Calculated properties

At the revPBE level, marcasite FeTe2 shows a net magnetization of 0.00 Bohr magnetons per atom.
At the HSEsol level, rhombohedral BiFeO3 (space group R3c, rhombohedral) (remark: in its own antiferromagnetic order) shows a net magnetization of 0.00 Bohr magnetons per atom. Experimentally, BiFeO3 (perovskite) has a saturation moment per atom of 0.01 μB (in a saturating field, 5 K, weak ferromagnetism of canted antiferromagnet, epitaxial film, SQUID magnetometry).
According to BLYP, Ni31Si12 (space group P321) has a net magnetization of 0.00 Bohr magnetons per atom.
According to LDA, Eu2O2(SO4) (space group C2/c, monoclinic) has a net magnetization of 1.33 Bohr magnetons per atom.